First-principles data

Ga2AlPSb2 (space group P3m1, no. 156), neutral Al monovacancy, relative to the pure elements, supercell of 24 atoms
functional: PBEsol+D3
remark: doubtful: it includes the strain energy of another functional's geometry
formation energy: 2.18 eV

Sb2SeTe2, neutral Te-on-Se antisite in a sheet, 35-atom cell, from the pure elements
functional: r2SCAN
remark: doubtful: it includes the strain energy of another functional's geometry
formation energy: 0.18 eV

MgZnO2 (space group P3m1, no. 156), neutral O monovacancy (next to 1 Mg and 3 Zn), referenced to the elemental phases, 36 atoms per supercell, biaxial ε∥ = +1.5% in (0001)
functional: LDA
formation energy: 4.96 eV

ZrTiS2Se2 (space group P-3m1), neutral S vacancy, 24-atom cell, from the pure elements
functional: PBE+D3(BJ)
formation energy: 2.85 eV

Nb2CO (space group R-3m, no. 166), neutral C monovacancy, relative to the pure elements, supercell of 28 atoms
functional: MACE-MPA-0 (machine-learned potential)
formation energy: 1.07 eV

GeSi3O8 (space group Immm, no. 71), neutral O monovacancy (site 2 of 3), relative to the pure elements, supercell of 36 atoms
functional: MACE-MPA-0 (machine-learned potential)
formation energy: 6.83 eV

BaSrHfTiO6 (space group F-43m, no. 216), neutral Ba monovacancy, relative to the pure elements, supercell of 40 atoms
functional: PBE
formation energy: 8.31 eV

dhcp Al (space group P63/mmc), neutral Al vacancy (site 2 of 2), 48-atom cell, from the pure elements
functional: MACE-MPA-0 (machine-learned potential)
formation energy: 0.66 eV

Ti4C3N (space group R-3m, no. 166), neutral N-on-C antisite defect (site 1 of 2), relative to the pure elements, supercell of 32 atoms
functional: SevenNet-0 (machine-learned potential)
formation energy: -1.78 eV

InGaAs2 (space group P1, no. 1), neutral In-on-Ga antisite defect (site 1 of 3), relative to the pure elements, supercell of 24 atoms
functional: PBE
remark: doubtful
formation energy: 0.22 eV

L-SbOF (space group Pnma), neutral O vacancy, 24-atom cell, from the pure elements
functional: PBE+D3(BJ)
remark: doubtful
formation energy: 4.00 eV

Cd5S2Se2Te (space group I-4m2, no. 119), neutral Cd monovacancy (next to 4 S), relative to the pure elements, supercell of 30 atoms
functional: PBEsol
formation energy: 3.72 eV

MoTaS2Se2 (space group P-6m2, no. 187), neutral Ta-on-Mo antisite defect, relative to the pure elements, supercell of 24 atoms
functional: PBE
remark: doubtful: it includes the strain energy of another functional's geometry
formation energy: -0.22 eV

platinum (Pt), neutral single vacancy, relative to the pure elements, supercell of 27 atoms
functional: RPBE
remark: doubtful: it includes the strain energy of another functional's geometry
formation energy: 0.52 eV
measured: Pt (Fm-3m): vacancy formation energy 1.51 eV (monovacancy formation enthalpy)

Ga2AlSb3 (space group Pm, no. 6), neutral Al monovacancy (site 2 of 2), relative to the pure elements, supercell of 24 atoms
functional: WC
remark: doubtful: it includes the strain energy of another functional's geometry
formation energy: 2.07 eV

Mn2ZnTe3 (space group P-3m1, no. 164), neutral Zn-on-Te antisite defect (next to 6 Mn), relative to the pure elements, supercell of 24 atoms
functional: PBEsol
formation energy: 1.54 eV